Simulation summary

According to DFT-PBE, Na(PF6)Ar (#216) has a calculated smallest direct gap of 6.66 eV.
According to r²SCAN+U, Sr2CoTeO6 (#14) has a calculated smallest direct gap of 2.49 eV.
At the DFT-HSE06 level, Be(BF4)2 (#122) shows a calculated smallest direct gap of 10.71 eV.
At the DFT-HSE06 level, BaTa2O6 (#225) shows a calculated smallest direct gap of 3.43 eV. In experiments on BaTa2O6 (tetragonal, P4/mbm), the band gap is 3.8 eV.